Calculated properties

BSE on r2SCAN run on triclinic monobasic calcium phosphate [P-1, #2] finished: linear dichroism of the P K edge = 1.30 Mb, depth of the P K edge's first peak under the conduction band by the Bethe-Salpeter equation = 1.7 eV
BSE on r2SCAN run on NaSc3(H2PO3)6(HPO3)2 [P-1] finished: linear dichroism of the P K edge = 0.65 Mb, depth of the P K edge's first peak under the conduction band by the Bethe-Salpeter equation = 1.1 eV
BSE on r2SCAN run on monoclinic Na2MgZr(PO4)2(SO4) [Cc, #9] finished: linear dichroism of the P K edge = 0.65 Mb, depth of the P K edge's first peak under the conduction band by the Bethe-Salpeter equation = -1.1 eV
BSE on r2SCAN run on orthorhombic KNa2P [Pmmn, #59] finished: linear dichroism of the P K edge = 0.21 Mb, depth of the P K edge's first peak under the conduction band by the Bethe-Salpeter equation = -1.2 eV
BSE on r2SCAN run on tetragonal MgHgSn2P4 [I-4, #82] finished: linear dichroism of the P K edge = 0.05 Mb, depth of the P K edge's first peak under the conduction band by the Bethe-Salpeter equation = -0.2 eV
BSE on r2SCAN run on trigonal Li2CeP2 [P-3m1, #164] finished: linear dichroism of the P K edge = 0.08 Mb, depth of the P K edge's first peak under the conduction band by the Bethe-Salpeter equation = -0.1 eV
BSE on r2SCAN run on monoclinic Ba2GeP2 [P21/c, #14] finished: linear dichroism of the P K edge = 0.23 Mb, depth of the P K edge's first peak under the conduction band by the Bethe-Salpeter equation = -0.2 eV
BSE on r2SCAN run on monoclinic AgPS3 [C2/m, #12] finished: linear dichroism of the P K edge = 0.98 Mb, depth of the P K edge's first peak under the conduction band by the Bethe-Salpeter equation = 0.9 eV
BSE on r2SCAN run on cubic Ga4As3P [P-43m, #215] finished: linear dichroism of the P K edge = 0.00 Mb, depth of the P K edge's first peak under the conduction band by the Bethe-Salpeter equation = -1.0 eV
BSE on r2SCAN run on monoclinic silicon diphosphate finished: linear dichroism of the P K edge = 0.87 Mb, depth of the P K edge's first peak under the conduction band by the Bethe-Salpeter equation = 2.1 eV
BSE on r2SCAN run on monoclinic RbAlP [C2/m, #12] finished: linear dichroism of the P K edge = 0.19 Mb, depth of the P K edge's first peak under the conduction band by the Bethe-Salpeter equation = -0.3 eV